Calculated properties

HSE predicts that Cd4TeSe3 in Pmm2, #25 has a Nv*K* for holes (HSE06) of 1.3, a mh* in the lightest direction (HSE06) of 0.20 m_0, a HSE06-calculated hole mass mh along the highest-mass direction of 2.26 m_0, a minimum vertical separation between the two highest valence bands near the VBM (HSE06) of 0.09 eV, an assured hole Fermi surface complexity factor (HSE06) of 1.3 and an assured HSE06 hole DOS effective mass of 0.56 m_0.